Crystal  Symmetry  Functional  Maximum magnetic moment on an individual atom [Bohr magnetons]  Magnetization [T]  Ferromagnetic stabilization energy relative to the lowest competing magnetic order [meV per magnetic atom]
manganese orthogermanate  Imma  r2SCAN  4.18  0.00  -75
MgFe2Mo2O8Cl2  C2/m  r2SCAN+U  3.40  0.00  -18